Mg4Zr4Pd7Pt (Cm) was studied in SevenNet-l3i5 (machine-learned potential), where its atomic volume equals 18 Å3/atom.

Mo2Mn3Co (R-3m) was studied in r2SCAN, where its bulk modulus B equals 302 GPa.

Within PBEsol, Ta3W5 (Im-3m) is found to have a density of electronic states g(E) within roughly 0.4 eV on either side of the Fermi level of 0.529 states/eV per atom.

Within HSE06, neutral antisite Pd on the Fe sublattice in TiFePd4 (Cmmm) (36-atom cell) is found to have a density of electronic states g(E) within roughly 0.4 eV on either side of the Fermi level of 0.388 states/eV per atom, a spin polarisation near the Fermi level of -24.85 %, a total magnetization of the cell of 17.17 μB and a highest spin magnetic moment among all atomic sites of 3.481 μB.

Within HISS+SOC, the (100) facet of BaMgS2 (Pnma) (10.7 Å film) (remark: doubtful: it includes the strain energy of another functional's geometry) is found to have a surface formation energy of 0.6 J m-2.

A (0001) film of Au2In3 (about 13 Å thick, with Sn for the outermost In) was studied in HSE06, where its work function equals 4.0 eV.

Within r2SCAN, W incorporated on the Ti sublattice (site 2 of 2) in ZrTi4N2 (R-3m) (1 in 16) is found to have a cell length a of 3.002 angstrom, a c of 37.21 angstrom, a ⟨d⟩ from the doped site to its 3 NNs of 2.094 angstrom and a relative change in volume per atom of -0.468 %.

The (100) facet of scandium orthoaluminate perovskite (Pnma) (5.2 Å film) was studied in r2SCAN+D3(BJ), where its calculated E_g^dir equals 3.678 eV.

MgNi3B (Pm-3m) was studied in mBEEF (remark: doubtful: the average over energy may be far from the value at the Fermi level itself, and can even change the other way), where its density of electronic states g(E) within roughly 0.4 eV on either side of the Fermi level equals 0.535 states/eV per atom.

Within r2SCAN, Pb4Sn2STe5 (P3m1) is found to have a cell length a of 4.511 angstrom and a c of 22.43 angstrom.

A neutral Ge vacancy in Ga2GeBi (I-42d) (32-atom cell, from the pure elements) was studied in r2SCAN (remark: doubtful: it includes the strain energy of another functional's geometry), where its energy of formation equals 1.9 eV.

The (010) surface of Pd3Ag2Sn (Cmmm) (18.4 Å film) was studied in PBEsol, where its surface formation energy equals 1.4 J m-2.

NbCo6Al5 (Cmmm) was studied in PBEsol, where its total magnetic moment per atom equals 0.2 μB/atom.

hexagonal Pd2Ge (P-62m) was studied in r2SCAN+SOC, where its formation energy per atom equals -0.5 eV per atom.

Within r2SCAN, Ca2Pd2Bi (P4/mbm) is found to have a density of electronic states g(E) within roughly 0.2 eV on either side of the Fermi level of 0.391 states/eV per atom.

Within PBEsol, OsRuP4 (P2/m) is found to have a reciprocal of the direction-averaged inverse hole effective mass of 0.371 mₑ, a Hill shear modulus of 155.7 GPa, an E_Hill of 377.1 GPa, an isotropic Poisson ratio (VRH) of 0.211 and an aggregate compressional wave velocity V_P of 7.304 km s⁻¹.

Neutral antisite Zn on the Co sublattice in RhCoZnAl (F-43m) (32-atom cell) was studied in r2SCAN, where its density of electronic states g(E) within roughly 0.4 eV on either side of the Fermi level equals 0.359 states/eV per atom.

Within LDA, Ga incorporated on the Al sublattice (6-fold site) in Y3Ag2Al7 (C2/m) (1 in 21) (remark: doubtful: it includes the strain energy of another functional's geometry) is found to have a substitution energy of -0.1 eV.

Sn incorporated on the Bi sublattice in Ca2BiAs (P4/mmm) (1 in 8) was studied in OFR2, where its substitution energy equals 0.3 eV.

Within r2SCAN, Hf2Co7NiGa6 (Fmm2) is found to have a mean Ni–neighbor distance (14 nearest neighbors) of 2.705 angstrom.

Within PBEsol, the (100) facet of GaAl4N5 (I-4) (10.4 Å film) is found to have a calculated E_g^dir of 0.772 eV.

Within MACE-MPA-0 (machine-learned potential), the (110) facet of LaYAu4 (P4/mmm) (10.6 Å film) is found to have a surface formation energy of 0.6 J m-2.

Within AK13, P substituting for O in Li2O (P42/mnm) (1 in 8) is found to have a total magnetization of the cell of 1 μB and a highest spin magnetic moment among all atomic sites of 0.385 μB.

The (100) facet of Co2NiAg (I4/mmm) (3.6 Å film) was studied in PBEsol, where its density of electronic states g(E) within roughly 0.2 eV on either side of the Fermi level equals 1.181 states/eV per atom, its spin polarisation near the Fermi level equals -72.45 % and its highest spin magnetic moment among all atomic sites equals 1.875 μB.